Compound, Symmetry, Case, Method, Remark, Result
gaseous In(tBu)3⁺, -, "doublet, cation of: tris(tert-butyl)indium", ωB97X-D3(BJ), -, zero-point energy correction 9.890 eV
diffusion of the Ru self-interstitial in bulk CsCl-type RuAl, -, -, r2SCAN, not checked against measurements, migration activation energy 0.07 eV
0.5 ML O/Mo(110) in the (2×1) phase with O in threefold hollows, -, "reaction MeOH → OMe* + H* (dissociative adsorption), 1.12 nm² supercell", transition-state theory on rev-vdW-DF2//r2SCAN+rVV10, r2SCAN+rVV10 missed its lab check on barriers, log10 of the rate constant in s⁻¹ from the adsorbed state at 100 °C 10.3; log10 of the rate constant in s⁻¹ from the adsorbed state at 200 °C 10.9; log10 of the rate constant in s⁻¹ from the adsorbed state at 300 °C 11.2; log10 of the rate constant in s⁻¹ from the adsorbed state at 400 °C 11.5
wurtzite AlN with Zn on 8.33% of the cation sites and Zr on 8.33% of the cation sites, -, "(0001) film at -2% biaxial strain, one quasi-random Al40Zn4Zr4N48 cell, single domain", LDA, the same calculation in r2SCAN+rVV10 missed its lab check, "piezoelectric charge constant d33,f of a clamped film, perpendicular to the film plane 4.26 pm/V"
bare Cu(111), -, "Cl atom (bonded to 3 Cu of the surface) of the adsorbed product of the step SiH2Cl2 → SiH2Cl* + Cl*, coverage 1.14 per nm²", r2SCAN on r2SCAN+rVV10 geometries, the product may have lower forms, initial-state Bader charge of Cl (no core hole) -0.54 e; Bader charge of Cl with the core hole (hole charge included) -0.03 e; Bader electron gain ΔN of the adsorbate in response to core ionization (overestimates the transferred charge) 0.55
Langmuir–Hinshelwood reaction between Al(CH3CH(CH2)CH3)3* and ScCl3* yielding Al(CH3CH(CH2)CH3)3Cl* and ScCl2* on the Al/Sc-terminated Al3Sc(111) slab, -, -, r2SCAN+rVV10//rev-vdW-DF2, "the same calculation in rev-vdW-DF2 missed its lab check; only an estimate, as no saddle converged; the top lies below the separated reactants or products", activation barrier with respect to the separately adsorbed reactants 1.10 eV
acid-assisted (H3O⁺) Si–N bond breaking by H2O at Si(OH)2-NH in the Si3N4 model ring Si(OH)2NH(SiH2NH) in aqueous medium, -, "3 extra explicit H2O, [etchant] = 1 M, associative alternative to the lowest pathway found", r2SCAN-D4/SMD//B3LYP-D4, this method missed its lab check; the vibrations don't confirm a saddle; ωB97M-V's Si-N barriers are far below those from measured etch rates, maximum Gibbs energy rise from the reactants or any minimum to a later transition state at 25 °C 11.7 kJ mol⁻¹
Ga2O3 with an amorphous structure, -, "Ga atom (bonded to 5 O; 3.89 Å from the defect) at an O vacancy holding one H (charge +1; as H on metal; the missing O was bonded to 3 Ga; nearest metals Ga at 1.8 Å, Ga at 1.8 Å, Ga at 2.6 Å, Ga at 3.1 Å and Ga at 3.4 Å)", LAK on r2SCAN geometries, such values missed their lab check; a learned potential made the glass, ⁷¹Ga C_Q 10.6 MHz
"Pca2₁ Hf0.5Zr0.5O2 with 6.25% Ga on cation sites, compensated by vacancies on 1.56% of O sites", -, "coherently strained (111) film, +1% biaxial, disorder represented by one Hf15Zr15Ga2O63 quasirandom cell, single ferroelectric domain, 1-axis long, 3-axis parallel to the fluorite-referenced polarization", LDA, not checked against measurements, elastic stiffness C44 73 GPa; elastic stiffness C55 70 GPa; elastic stiffness C66 108 GPa
the gas-phase dissociative electron attachment e⁻ + CuCp(CNMe) → CuCp⁻ + CNMe, -, CNMe: methyl isocyanide, PBE0-D3(BJ)//ωB97X-D3(BJ), not checked against measurements; a structure keeps a stray imaginary mode, thermochemical threshold at 0 K 1.39 eV
polar Pca2_1 ZrO2(001) slab between two RuAl(110) electrodes held at the same potential, -, "8 cation layers, mismatch taken up by straining the CsCl-type RuAl, abrupt interfaces, no domain walls, P = 0 taken at cubic fluorite", LDA on r2SCAN+rVV10 geometries, not checked against measurements, out-of-plane electric field E_film (negative if opposed to the polarization P) 1.0 MV/cm
low-density a-InGaZnO4 (ρ = 5.53 g/cm³), -, "O atom (bonded to 2 In, 1 Ga and 1 Zn at 1.86 to 2.24 Å), quenched sample no. 5, free of defects", HSE06 on r2SCAN geometries, such values missed their lab check; a learned potential made the glass, ¹⁷O QCC (C_Q) -3.13 MHz
amine-functionalized monoclinic HfO2(001) bearing 3.8 bridging NH2 and 3.8 bridging OH groups per square nanometer, -, "Cl atom (in Cl3Hf; bonded to Hf; accepting an H bond from N; one of 2 alike) of the adsorbed product of the step N-H* + HfCl4 → N-HfCl3* + HCl, surface coverage 0.95 nm⁻²", r2SCAN ΔSCF on r2SCAN+rVV10 geometries, "not checked against measurements; the surface is metastable, as it has a lower form; the product may have lower forms", "Cl 2p3/2 XPS chemical shift referenced to the Cl atom bonded to Hf in the free HfCl4 molecule -3.41 eV; Cl 2p3/2 BE shift, initial-state part (reference: Cl bonded to Hf in gas-phase HfCl4) -2.27 eV; electronic relaxation part of the chlorine 2p3/2 XPS shift, referenced to Cl attached to Hf in HfCl4 vapour -1.14 eV"
"aqueous cleavage of the Si-Si bond of Si(OH)-Si at a corner of a ten-atom cage cut from silicon and capped with H, as on a (111) face (a cluster model of silicon) by F⁻", -, "associative pathway, 3 additional explicit waters, etchant concentration 1 mol/L", B3LYP-D4/C-PCM, this method missed its lab check, ΔG(lower → upper point) at T = 25 °C using the barrier-determining pair from ωB97M-V 76.4 kJ mol⁻¹
Al segregated at the Σ3 (111)[1-10] symmetric tilt grain boundary in fcc Rh, -, "replacing Rh at the grain-boundary plane, solute density 1/0.75 nm⁻²", r2SCAN, this method missed its lab check, segregation energy from substitutional solution in bulk rhodium (negative when the solute is bound) -0.07 eV
"In–Ba pair (neutral atoms, isolated)", -, "lowest state found, E(AB) − E(A) − E(B)", scalar-relativistic PBE0, not checked against measurements, interaction energy ΔE_int at 0.8 Å 755.4 eV; interaction energy ΔE_int at 0.9 Å 478.0 eV; interaction energy ΔE_int at 1 Å 304.5 eV; interaction energy ΔE_int at 1.1 Å 198.1 eV; interaction energy ΔE_int at 1.2 Å 132.6 eV; interaction energy ΔE_int at 1.3 Å 90.95 eV
a-InGaZnO (In:Ga:Zn = 1:2:1), -, "O atom (bonded to 2 In, 1 Ga and 1 Zn; 3.48 Å from the defect) at interstitial H (charge +1; as a hydroxyl; nearest metals Zn at 2.3 Å, Ga at 2.5 Å, In at 2.7 Å, Zn at 2.8 Å and Ga at 3.0 Å)", r2SCAN, "not checked against measurements; a learned potential made the glass; includes a lasting rearrangement of the glass; without the cell's charged background, about 0.2 eV higher per unit of positive charge; with the core hole its sign may differ", "O 1s binding energy shift in the initial-state approximation, relative to the O mean in the pristine film 0.39 eV; defect-induced initial-state shift in the O 1s binding energy of the same atom 0.40 eV"
a-InGaZnO (In:Ga:Zn = 1:4:1), -, "Ga atom (neighbours O at 1.87, 1.95, 1.97, 1.97, 2.11 and 2.29 Å; nearest metal Ga at 2.89 Å; 4.45 Å from the defect) at an O vacancy (charge +1; the missing O was bonded to 1 In and 1 Ga; nearest metals Ga at 1.9 Å, In at 1.9 Å, Ga at 2.7 Å, Zn at 3.0 Å and Ga at 3.6 Å)", LAK on r2SCAN geometries, not checked against measurements; a learned potential made the glass; the isotropic part lacks core polarization; this form is never the stable one in HSE06, Fermi contact term of the ⁶⁹Ga nucleus 40.4 MHz; gallium-69 principal hyperfine value of least magnitude 38.2 MHz; intermediate-magnitude ⁶⁹Ga A-tensor principal component 38.3 MHz; largest-magnitude ⁶⁹Ga A-tensor principal component 44.6 MHz
"the second transition state in the aqueous cleavage of the Zn-O bond of Zn(OH)(H2O)2-OGa(OH)2(H2O) (a cluster model of an oxide of In, Ga, Zn or Sn, such as IGZO or ITO) by HCl", -, "3 further explicit waters, etchant at 1 mol/L, its parts already together, a path on which the metal first binds the new group; at this point: Zn-O breaks", ωB97M-V/SMD//B3LYP-D4, -, Wiberg bond index (WBI) for the Zn-O bond to the departing group 0.04; IAO atomic charge at the Zn centre 1.52 e; intrinsic atomic orbital (IAO) charge of the departing oxygen -0.91 e
(001)Si/Si3N4 structure, -, N atom (bonded to 4 Si at 1.83 to 1.95 Å; 5.4 Å from the defect's centre; 0.6 Å into the amorphous Si3N4 from the interface) at a Si vacancy with added 2 H (charge +1; spin moment 1 μB; 3.8 Å into the Si from the interface) in a stack, HSE06 ΔSCF, atoms' shifts narrowly missed their lab check; one small model of the interface; the mean of any spin-split line, change in the same atom's N 1s binding energy on introducing the defect 1.77 eV
third intermediate in the aqueous cleavage of the Si-O bond of Si(OH)3-OGe(OH)3 (a cluster model of SiGe's oxide) by water (helped by H3PO4), -, "3 further explicit waters, etchant at 1 mol/L, associative path; at this point: adduct", ωB97M-V/SMD//B3LYP-D4, -, Wiberg bond index (WBI) for the Si-O bond to the departing group 0.32; IAO atomic charge at the Si centre 1.89 e; intrinsic atomic orbital (IAO) charge of the departing oxygen -0.81 e
zinc-blende BP, "F-43m, #216", "Ta at the B position, uncharged, 2 unpaired e⁻", HSE06 (partly with r2SCAN force constants) + T-matrix and Boltzmann transport, "the same calculation in r2SCAN missed its lab check; leaves out scattering by the defect's spin or reorientation; from a small supercell, whose images affect the defect strongly", defect density required to reduce the lattice thermal conductivity by 10% at 300 K 1.1e+18 per cm³; defect density required to reduce the lattice thermal conductivity by 50% at 300 K 1.7e+19 per cm³
rutile TiO2 with 1 Ti replaced by Ge in a supercell of 8 formula units, -, "(001) epilayer with -2% biaxial strain, sp. gr. C2/m", HSE06 on r2SCAN+rVV10 geometries, not checked against measurements, theoretical band-gap energy 3.50 eV
"β-Si3N4(0001) with 6.0 OH and 6.0 NH per nm², carrying the product of O-H* + Ru(tmm)(CO)3 → O-Ru(CO)3(tmm·H)*", -, "reaction Ru(CO)3(tmm·H)* + H2 → RuH(CO)3* + tmm·H2, 1.50 nm² supercell, gas pressure 10 Pa", transition-state theory on r2SCAN+rVV10, not checked against measurements; the slab has a lower form; with estimated vibrations, base-10 logarithm of the Arrhenius A factor for reaction from the adsorbed precursor state in s⁻¹ at 250 °C 10.6; log10(k/s⁻¹) from the adsorbed state at 250 °C -0.5
an isolated pair of neutral He and Pd atoms, -, "lowest electronic state found, positive if the Pd end is positive", scalar-relativistic r2SCAN, -, μ(R = 1.3 Å) 1.17 D; μ(R = 1.4 Å) 0.91 D; μ(R = 1.5 Å) 0.68 D; μ(R = 1.6 Å) 0.48 D; μ(R = 1.8 Å) 0.19 D; μ(R = 2 Å) 0.02 D
gas-phase reaction Se(OMe)2 + NH3 → Se(NH2)(OMe) + MeOH, -, -, transition-state theory on PBE0-D3(BJ), not checked against measurements; the barrier from the reactants' complex may be much higher, log10 k_eff (s⁻¹) per molecule at 100 Pa co-reactant pressure and 200 °C -11.3; log10 k_eff (s⁻¹) per molecule at 100 Pa co-reactant pressure and 300 °C -8.9; log10 k_eff (s⁻¹) per molecule at 100 Pa co-reactant pressure and 400 °C -7.2
decomposition of an adsorbed EtCp ligand to adsorbed cyclo[C(CH2CH2)CHCHCHCH] and adsorbed H on Ru(10-11), -, -, r2SCAN+rVV10//rev-vdW-DF2, the same calculation in rev-vdW-DF2 missed its lab check, energy barrier for the surface reaction from the adsorbed initial state 0.47 eV
amorphous In-Ga-Zn oxide (In:Ga:Zn = 1:3:6), -, "O atom (bonded to 1 In, 1 Ga and 1 Zn; 3.27 Å from the defect) at an O vacancy holding two H (charge +2; as one H on metal and a hydroxyl; the missing O was bonded to 1 In, 1 Ga and 1 Zn; nearest metals Ga at 2.1 Å, Zn at 2.5 Å, In at 2.7 Å, Zn at 3.3 Å and Ga at 3.5 Å)", LAK on r2SCAN geometries, such values missed their lab check; a learned potential made the glass, ¹⁷O QCC (C_Q) 4.69 MHz
the gas-phase ion-pair formation e⁻ + SbEt2 → SbEt⁻ + C2H5⁺ + e⁻, -, -, ωB97M-V//ωB97X-D3(BJ), not checked against measurements, thermochemical threshold at 0 K 9.07 eV
gas-phase protolysis Ir(acac)(CO)2 + HCOOH → Ir(HCOO)(CO)2 + Hacac, -, "Hacac: acetylacetone (enol), acac: acetylacetonate", ωB97X-D3(BJ), -, activation entropy at 298 K and 1 bar relative to the separated reactants on the singlet surface -162.5 J/(mol K); ZPE contribution to ΔH‡ relative to the separated reactants on the singlet surface -8.9 kJ mol⁻¹
OSG (SiCOH) with two methyl groups per three Si atoms (modeled as Si27C18O45H54), -, "reaction Si-O + HF → Si-F + H-O of one molecule with one Si-O bond, molecule alongside, prior to cleavage of one 1.63 Å bond selected for a low saddle-point energy, between the attacked Si (bonded to 3 O, 1 C) and the leaving O (bonded to 2 Si, bond angle 134°)", r2SCAN+rVV10, the glass is a bond-switching model, leaving-group distance d(Si–O_lg) at the attacked Si 1.63 Å; internuclear distance r between the attacked silicon and the fluorine of the attacking molecule 3.74 Å; internuclear distance r from the transferred H to the F of the attacking molecule 0.96 Å; distance of the transferred hydrogen atom from the leaving oxygen atom 3.51 Å
organosilicate glass (SiCOH) with one methyl group to three Si (modelled as Si30C10O55H30), -, "reaction Si-CH3 + NH3 → Si-NH2 + CH4 of one molecule with one Si-CH3 bond, at one 1.83 Å bond picked as typical, with the attacked Si bonded to 3 O and 1 C, and the leaving C to 3 H and 1 Si at angles of 110°, 111° and 111° to the bond", PBE0-D3(BJ) on r2SCAN+rVV10 geometries, "barely checked against measurements; the glass is a bond-switching model; probably about 0.2 eV too low, to judge by coupled cluster on molecules", ΔE‡ (relative to the separated gas molecule and glass) 2.15 eV; barrier to reaction from the molecule's energetically most favourable state beside the bond 2.54 eV